When a neutral Te vacancy (site 2 of 2) in Pb7S2Se2Te3 (C2/m) (42-atom cell, from the pure elements) is calculated with vdW-DF-cx (remark: doubtful: it includes the strain energy of another functional's geometry), the defect formation energy is 2.31 eV.

When neutral Sn on the S site (Sn$_{\mathrm{S}}$) (next to 1 Sn and 2 Zr) in monoclinic SnZr$_{2}$MoS$_{8}$ (No. 12) (24-atom cell, from the pure elements) is calculated with DFT (LDA) (remark: doubtful: it includes the strain energy of another functional's geometry), the defect formation energy is 1.00 eV.

When a neutral Hf-site vacancy (V$_{\mathrm{Hf}}$) (6-fold site) in orthorhombic Hf$_{5}$IrGa$_{2}$ (No. 69) (32-atom cell, from the pure elements) is calculated with SOGGA (remark: doubtful: it includes the strain energy of another functional's geometry), the defect formation energy is 3.07 eV.

We ran DFT (r2SCAN) on a neutral La-on-Tl antisite (site 1 of 2) in RbLaTl2I6 (R3) (30-atom cell, from the pure elements) and found that its defect formation energy is -0.27 eV.

We ran MACE-MPA-0 (machine-learned potential) on a neutral Na-site vacancy (V$_{\mathrm{Na}}$) (site 2 of 2) in rhombohedral KNa$_{2}$BiBr$_{6}$ (No. 146) (30-atom cell, from the pure elements) and found that its defect formation energy is 2.99 eV.

We ran DFT (r2SCAN) on a neutral O vacancy (site 3 of 6) in ZrTiGe4O12 (C2) (36-atom cell, from the pure elements) and found that its defect formation energy is 4.02 eV.

We ran hybrid DFT (HSE06) on a neutral O-site vacancy (V$_{\mathrm{O}}$) in cubic Ba$_{2}$CdTeO$_{6}$ (No. 225) (30-atom cell, from the pure elements) (remark: doubtful: it includes the strain energy of another functional's geometry) and found that its defect formation energy is 3.52 eV.

We ran hybrid DFT (HSE06) on a neutral Hf-site vacancy (V$_{\mathrm{Hf}}$) (next to 6 Hf, 3 Nb and 3 Ti) in trigonal Hf$_{2}$Ti$_{3}$Nb$_{3}$C$_{4}$ (No. 156) (48-atom cell, from the pure elements) (remark: doubtful: it includes the strain energy of another functional's geometry) and found that its defect formation energy is 2.52 eV.

We ran DFT (r2SCAN) on a neutral Te-site vacancy (V$_{\mathrm{Te}}$) (site 2 of 7) in rhombohedral CdHg$_{6}$Te$_{7}$ (No. 160) (42-atom cell, from the pure elements) (remark: doubtful: it includes the strain energy of another functional's geometry) and found that its defect formation energy is 1.45 eV.

When a neutral Cu vacancy in Nb2Cu3Al (P63/mmc) (36-atom cell, from the pure elements) is calculated with hybrid DFT (HSE06) (remark: doubtful: it includes the strain energy of another functional's geometry), the defect formation energy is 1.68 eV.

When a neutral N interstitial in Zr3Pt2PdZn3 (P31m) (27-atom cell, from the pure elements) is calculated with hybrid DFT (HSE06) (remark: doubtful: it includes the strain energy of another functional's geometry), the defect formation energy is -0.42 eV.

When neutral S on the Pt site (S$_{\mathrm{Pt}}$) (next to 6 S) in trigonal HfPt$_{2}$S$_{3}$Se$_{3}$ (No. 156) (36-atom cell, from the pure elements) is calculated with PET-MAD-S 1.6 (machine-learned potential) (remark: doubtful: it includes the strain energy of another functional's geometry), the defect formation energy is 3.20 eV.

When a neutral Al-site vacancy (V$_{\mathrm{Al}}$) (site 3 of 3) in monoclinic Al$_{3}$B$_{5}$N$_{5}$P$_{3}$ (No. 8) (32-atom cell, from the pure elements) is calculated with rVV10, the defect formation energy is 4.79 eV.

We ran optPBE-vdW on a neutral Sc-site vacancy (V$_{\mathrm{Sc}}$) in tetragonal ScPd$_{2}$Ag (No. 123) (32-atom cell, from the pure elements) and found that its defect formation energy is 2.33 eV.

When neutral Ru on the Ni site (Ru$_{\mathrm{Ni}}$) (next to 11 Ni and 1 Ru) in tetragonal RuNi$_{8}$ (No. 139) (27-atom cell, Ni-rich) is calculated with DFT (r2SCAN), the defect formation energy is 0.21 eV.

We ran DFT (PBEsol) on a neutral native Cu interstitial (Cu$_{\mathrm{i}}$) in hexagonal NbCuSe$_{2}$ (No. 186) (32-atom cell, from the pure elements) and found that its defect formation energy is 1.38 eV.